Simulation summary

1. Sc8RhTi31N40 (P4/m), neutral N vacancy, N-rich: DFT (r2SCAN) E$_{f}$ 0.45 eV
2. TiCoPtGa (F-43m), neutral point defect V$_{Ga}$, gallium chemical potential at its upper limit: DFT (r2SCAN) E$_{f}$ 2.51 eV
3. Ag$_{3}$Ta$_{4}$O$_{12}$ (Im-3), neutral point defect V$_{O}$, oxygen chemical potential at its upper limit: DFT (r2SCAN) E$_{f}$ 1.61 eV
4. Zr6IrGa2 (P-62m), neutral Ga vacancy, Ga-rich: DFT (r2SCAN) E$_{f}$ 3.45 eV
5. BaSr$_{3}$Mn$_{2}$Ti$_{2}$O$_{12}$ (P6$_{3}$/mmc), neutral point defect V$_{O}$, oxygen chemical potential at its upper limit: DFT (r2SCAN) E$_{f}$ 3.00 eV
6. YCu$_{3}$Ti$_{4}$O$_{12}$ (Im-3), neutral point defect V$_{O}$, oxygen chemical potential at its upper limit: DFT (r2SCAN) E$_{f}$ 4.11 eV
7. K$_{2}$CaAu$_{3}$As$_{3}$ (P6$_{3}$/mmc), neutral point defect V$_{Ca}$, calcium chemical potential at its upper limit: DFT (r2SCAN) E$_{f}$ 4.49 eV
8. Ca$_{7}$MnHf$_{6}$N$_{14}$ (R-3), neutral point defect V$_{N}$, nitrogen chemical potential at its upper limit: DFT (r2SCAN) E$_{f}$ 2.27 eV